DFT results

Within DFT-LDA, a neutral O interstitial (O(i)) in YSc3Al4N8 in Cm, monoclinic (cell size N_atoms = 48) is found to have a theoretical largest energy gap near the Fermi level of 1.132 eV and a theoretical energy separation between the highest filled and lowest empty states of 1.132 eV. a (11-20)-oriented TiNbC surface in R3m, rhombohedral (4.6-Å-thick slab) was studied in DFT (r2SCAN), where its work function equals 3.2 eV. The (11-20) surface of GaAlAsSb in R3m (4.2 Å film) was studied in DFT-LDA, where its electron affinity χ equals 3.8 eV. Within DFT (r2SCAN), a (100)-oriented Hg2ZnO3 surface in Cmc21, orthorhombic (15.8-Å-thick slab) is found to have an electron affinity χ of 5.0 eV. a (100)-oriented BaCrS2 surface in P4/nmm, tetragonal (9.1-Å-thick slab) was studied in DFT (r2SCAN) (remark: doubtful: it includes the strain energy of another functional's geometry), where its surface formation energy equals 0.6 J m-2. Within DFT (PBEsol), a thin film exposing the (11-20) face of RuCu (t ≈ 8 Å, outermost Ru atoms replaced with Mn) is found to have a density of electronic states g(E) within roughly 0.2 eV on either side of the Fermi level of 0.960 states/eV per atom, a spin polarisation near the Fermi level of 24.45 % and a largest on-site spin moment of 3.764 μB. Within DFT (r2SCAN), neutral antisite S on the Pt sublattice (S(Pt)) in HfTiPtS6 in P3m1, trigonal (36 atoms per supercell, pure elements as reference) (remark: doubtful: it includes the strain energy of another functional's geometry) is found to have a formation energy of 3.0 eV. Within r²SCAN+SOC, a (100)-oriented Pd3Au3Cu2 surface in Immm, orthorhombic (5.9-Å-thick slab) is found to have a density of electronic states g(E) within roughly 0.2 eV on either side of the Fermi level of 0.571 states/eV per atom. The (010) surface of InGa3PAs3 in P1 (8.1 Å film) was studied in r²SCAN+D3(BJ)-ATM, where its electron affinity χ equals 3.9 eV. Ti4Co3Pd in R-3m, rhombohedral was studied in DFT (r2SCAN) (remark: doubtful), where its K0 equals 156 GPa. A thin film exposing the (10-10) face of Y6MnSn2 (ca. 14 Å thick, in the ordered crystal's own setting, outermost Sn sites occupied by Pb) was studied in hybrid DFT (HSE06), where its work function equals 3.1 eV. A neutral Pt vacancy defect (Vac(Pt)) (site 3 of 5) in MoCrPt14 in P4/mmm, tetragonal (cell size N_atoms = 32) was studied in r²SCAN+rVV10, where its density of electronic states g(E) within roughly 0.4 eV on either side of the Fermi level equals 1.113 states/eV per atom, its spin polarisation near the Fermi level equals 12.48 % and its largest on-site spin moment equals 3.174 μB. Within MACE-MPA-0 (machine-learned potential), Sr2PtAl in R3m, rhombohedral is found to have an E_form of -0.7 eV/atom. When ZnSnSb2 (I-42d) is measured, a = 6.273, c = 12.546 Å (chalcopyrite, 298 K) and the density is 5.752 g/cm³ (chalcopyrite, X-ray). chalcopyrite ZnSnSb2 was studied in DFT (PBEsol), where its lattice constant a equals 6.277 Å, its unit cell dimension c equals 12.62 Å, its D_calc equals 5.712 g/cm³, its average distance from each atom to its closest neighbor equals 2.676 Å and its average distance between Zn and its 4 nearest neighbours equals 2.625 Å. Within DFT (PBEsol), a (10-11)-oriented PdAg3 surface in P63/mmc, hexagonal (10.1-Å-thick slab) is found to have a surface formation energy of 1.3 J m-2. Within DFT (r2SCAN), neutral antisite Al on the Ga sublattice (Al(Ga)) in ordered YGa1.5Al1.5 in R-3m, rhombohedral (cell size N_atoms = 32) is found to have an average outward breathing displacement of the defect's nearest neighbours of -0.001 Å and a maximum host-atom displacement of 0.041 Å. Within DFT (r2SCAN), a thin film exposing the (100) face of KGeF3 (ca. 14 Å thick, in the ordered crystal's own setting, outermost K sites occupied by Cs) is found to have an electron affinity χ of 0.6 eV. Within DFT (r2SCAN), TiNb2Mn3 in P4/mmm, tetragonal (remark: doubtful) is found to have a largest on-site spin moment of 0.377 μB. Within DFT (r2SCAN), a (100)-oriented SrPdP surface in I41md, tetragonal (8.4-Å-thick slab) is found to have an average distance from each atom to its closest neighbor of 2.585 Å, a separation of the film's two opposite outermost atomic planes of 6.566 Å and a minimum distance between any two atoms of 2.301 Å. Ag substituting for Mg (site 1 of 2) in Mg3MoN4 in Pmn21 (1 in 12) was studied in DFT (PBEsol), where its substitutional energy equals 4.6 eV. Within DFT (PBEsol), Sr2LaSbO6 in P21/c is found to have a theoretical largest energy gap near the Fermi level of 3.711 eV and a theoretical energy separation between the highest filled and lowest empty states of 3.711 eV. a (110)-oriented NbPt2 surface in Immm, orthorhombic (4.6-Å-thick slab) was studied in r²SCAN+SOC (remark: doubtful: it includes the strain energy of another functional's geometry), where its surface formation energy equals 1.9 J m-2. A neutral Rh vacancy in Fe4RhPt in F-43m (24-atom cell) was studied in hybrid DFT (HSE06), where its density of electronic states g(E) within roughly 0.4 eV on either side of the Fermi level equals 0.438 states/eV per atom, its spin polarisation near the Fermi level equals -51.48 %, its total magnetic moment per cell equals 50.66 μB and its largest on-site spin moment equals 3.141 μB. ordered Ba0.5Ca0.5Au in Fm-3m, cubic was studied in DFT-LDA, where its lowest zone-center optical phonon frequency (negative if imaginary) equals 59.63 1/cm. The (11-20) surface of VCoSi in R-3m (7.5 Å film) was studied in r²SCAN+rVV10 (remark: doubtful: it includes the strain energy of another functional's geometry), where its surface formation energy equals 2.2 J m-2. a (010)-oriented SnSi6C surface in Cm, monoclinic (7.3-Å-thick slab) was studied in DFT (PBEsol), where its electron affinity χ equals 4.5 eV. Se-site Cl (Cl(Se)) (site 2 of 3) in Hf4S3Se3Te2 in Cm, monoclinic (1 out of 6) was studied in HSE06+D3(BJ), where its density of electronic states g(E) within roughly 0.4 eV on either side of the Fermi level equals 0.218 states/eV per atom. Neutral antisite Ge on the Si sublattice (Ge(Si)) in GeSiC3 in Cm, monoclinic (cell size N_atoms = 50) was studied in DFT-LDA, where its density of electronic states g(E) within roughly 0.4 eV on either side of the Fermi level equals 0.091 states/eV per atom. A neutral Zn vacancy defect (Vac(Zn)) in Mg3Cu2Zn2P4 in P-3m1, trigonal (cell size N_atoms = 33) was studied in DFT (r2SCAN), where its density of electronic states g(E) within roughly 0.4 eV on either side of the Fermi level equals 0.194 states/eV per atom. InAl2NAs2 in P3m1 was studied in DFT (r2SCAN), where its V/N equals 20 Å3/atom. A neutral Ge vacancy defect (Vac(Ge)) (next to 4 Si) in ordered Ge1.5Si3.5C in Cm, monoclinic (cell size N_atoms = 36) was studied in DFT (r2SCAN), where its average outward breathing displacement of the defect's nearest neighbours equals -0.359 Å and its maximum host-atom displacement equals 0.597 Å. Within DFT (PBEsol), S-site Br (Br(S)) (next to 3 Sn) in HfSn3S6Se2 in C2/m, monoclinic (1 out of 12) is found to have a theoretical energy separation between the highest filled and lowest empty states of 0.000 eV.